Q: What does HSE06-D3(BJ)//r2SCAN+rVV10 give for the reaction [CH3S]* + HfCl4 → Cl* + [CH3S]HfCl3 at a full inhibitor layer of methanethiol (bound by MeSH + OH* → CH3S* + H2O; 3.3 per nm²), less one molecule per cell, on amorphous HfO2 with 6.7 OH per nm² (1.19 nm² cell) (remark: not checked against measurements; in the adsorbed product the ligand only bridges to the surface; one patch of a glass that a learned potential made)?
A: The ΔE, separated reactants → adsorbed products is -1.69 eV.